According to r2SCAN, In$_{2}$ScN$_{3}$ [Cmc2$_{1}$, no. 36] has a maximum first-shell bond length around indium of 2.179 Å.

According to PBE, ordered In$_{0.5}$Al$_{0.25}$Ga$_{0.25}$P$_{0.75}$As$_{0.25}$ [Pmm2, no. 25] (pressurized to 1 GPa) has a maximum first-shell bond length around indium of 2.621 Å and a (V − V$_{0}$)/V$_{0}$ of -1.472 %.

According to r2SCAN, Mg10TlIn [C2] (-1.2% biaxial strain in the (001) plane) has a maximum first-shell bond length around indium of 3.185 Å and an out-of-plane strain ε$_{⊥}$ for the (001) orientation of 1.055 %.

At the PBEsol level, ordered Al$_{2.5}$In$_{0.5}$N$_{2}$As [Cm, no. 8] (+1.2% uniaxial strain parallel to [001]) shows a maximum first-shell bond length around indium of 2.166 Å and an average lateral strain of -0.610 %.

According to LDA, ordered AgIn$_{0.5}$Ga$_{0.5}$Te$_{2}$ [Fmm2, no. 42] (+1.2% uniaxial strain parallel to [010]) has a maximum first-shell bond length around indium of 2.818 Å and an average lateral strain of -0.422 %.

According to PBE, ordered In$_{0.75}$Al$_{0.25}$N [Pm, no. 6] (-2.25% uniaxial strain parallel to [010]) has a maximum first-shell bond length around indium of 2.239 Å and an average lateral strain of 0.610 %.

At the PBE level, ordered In$_{0.75}$Ga$_{0.25}$P [Cm, no. 8] (-0.5% (100) biaxial strain) shows a maximum first-shell bond length around indium of 2.592 Å and an out-of-plane strain ε$_{⊥}$ for the (100) orientation of 0.246 %.

According to PBEsol, ordered In$_{0.75}$Al$_{0.25}$P$_{0.75}$As$_{0.25}$ [Aem2, no. 39] (+0.5% uniaxial strain parallel to [010]) has a maximum first-shell bond length around indium of 2.621 Å and an average lateral strain of -0.140 %.

According to PBE, ordered InAs$_{0.25}$P$_{0.25}$Sb$_{0.5}$ [Pm, no. 6] (+1% uniaxial strain parallel to [100]) has a maximum first-shell bond length around indium of 2.878 Å and an average lateral strain of -0.338 %.

According to PBEsol, ordered CuInS$_{1.5}$Se$_{0.5}$ [C2, no. 5] (+1% uniaxial strain parallel to [010]) has a maximum first-shell bond length around indium of 2.591 Å and an average lateral strain of -0.400 %.

According to PBEsol, Cu3Ni3In2Sb2 [Pmm2] (-1.2% biaxial strain in the (001) plane) has a maximum first-shell bond length around indium of 2.899 Å and an out-of-plane strain ε$_{⊥}$ for the (001) orientation of 1.291 %.

According to PBE, ordered Sc$_{0.75}$In$_{0.25}$N [Cmmm, no. 65] (+1% uniaxial strain parallel to [001]) has a maximum first-shell bond length around indium of 2.346 Å and an average lateral strain of -0.203 %.

At the PBEsol level, In$_{3}$Au$_{3}$Ti$_{2}$ [Amm2, no. 38] (pressurized to 1.5 GPa) shows a maximum first-shell bond length around indium of 3.103 Å and a (V − V$_{0}$)/V$_{0}$ of -1.219 %.

At the PBE level, InGa3As2Sb2 [Cmm2] (+2% biaxial strain in the (001) plane) shows a maximum first-shell bond length around indium of 2.807 Å and an out-of-plane strain ε$_{⊥}$ for the (001) orientation of -1.907 %.

At the PBEsol level, monoclinic GaInO$_{3}$ (+0.8% (001) biaxial strain) shows a maximum first-shell bond length around indium of 2.260 Å and an out-of-plane strain ε$_{⊥}$ for the (001) orientation of -0.544 %.

According to PBE, ordered In$_{0.2}$Ga$_{0.6}$Al$_{0.2}$Sb [Imm2, no. 44] has a maximum first-shell bond length around indium of 2.833 Å.